{"compound": "LaCoAsN(101) surface", "space_group": "P4/nmm, #129", "system": "La-terminated, with Co beneath", "method": "DFT (r2SCAN)", "work function [eV]": 2.1}
{"compound": "Y7Pt2Se2(011) surface", "space_group": "Imm2, #44", "system": "Y-terminated, with Y and Se beneath", "method": "DFT (r2SCAN)", "work function [eV]": 2.8}
{"compound": "Er2Mg2Ru", "space_group": "I4/mmm", "system": "(103) surface, ending in Mg over Er", "method": "DFT (r2SCAN)", "work function [eV]": 3.4}
{"compound": "YNiSb", "space_group": "F-43m", "system": "(100) surface, ending in Ni over YSb", "method": "DFT (r2SCAN)", "work function [eV]": 3.5}
{"compound": "V8Zn", "space_group": "I4/mmm", "system": "(110) surface, ending in V2Zn over 3 V", "method": "DFT (r2SCAN)", "work function [eV]": 4.4}
{"compound": "MnFeCo6(001) surface", "space_group": "Amm2, #38", "system": "MnCo3-terminated, with FeCo3 beneath", "method": "DFT (r2SCAN)", "work function [eV]": 4.8}
{"compound": "Fe2Si(11-20) surface", "space_group": "P-62m, #189", "system": "terminated by 2 Fe, with 3 Si beneath", "method": "DFT (r2SCAN)", "work function [eV]": 4.2}
{"compound": "W6Fe7 μ phase(10-11) surface", "system": "terminated by half a plane of W, with W and Fe beneath", "method": "DFT (r2SCAN)", "work function [eV]": 4.6}